{"formula": "gaseous Ru(vtms)(CO)3", "case": "name: tricarbonyl(vinyltrimethylsilane)ruthenium", "xc": "ωB97M-V//ωB97X-D3(BJ)", "E(cation, optimized) − E(cation, neutral geometry) [eV]": -0.86, "change in anion energy upon optimization from the neutral structure (anion rearranges) [eV]": -1.26}
{"formula": "gaseous LaCl3(NMe3)", "case": "name: trichloro(trimethylamine)lanthanum", "xc": "ωB97M-V//ωB97X-D3(BJ)", "E_cation(relaxed, weakly bound fragments) − E_cation(neutral geometry) [eV]": -1.98}
{"formula": "gaseous Cr(CO)5(OH2)", "case": "name: aquapentacarbonylchromium", "xc": "ωB97M-V//ωB97X-D3(BJ)", "E(cation, optimized) − E(cation, neutral geometry) [eV]": -0.53, "anion total energy change from the neutral's equilibrium geometry to its own (a weakly bound complex of fragments) [eV]": -0.82}
{"formula": "gaseous SbH2(OtBu)", "case": "name: (tert-butoxo)dihydridoantimony", "xc": "ωB97M-V//ωB97X-D3(BJ)", "remark": "the ion is at best metastable", "E(cation, optimized) − E(cation, neutral geometry) [eV]": -0.80}